Computed values

Formula & Case & Functional & Remark & Result \\
\hline
sulfur at the symmetric [1-10] tilt boundary Σ3 (112) of fcc copper & solute coverage of 1.6 nm⁻² & RPBE & the same calculation in r2SCAN missed its lab check & segregation energy from its most stable site in bulk Cu (negative if bound) (most stable site) -0.40 eV \\
CsCl-type ruthenium monoaluminide & substitutional platinum impurity at the aluminum site (Pt_Al) & RPBE & not checked against measurements & relaxation volume 3.5 Å³; slope of the formation energy with tensile biaxial strain in the (001) plane -45 meV/%; slope of the formation energy with tensile strain under uniaxial stress along [100] -15 meV/% \\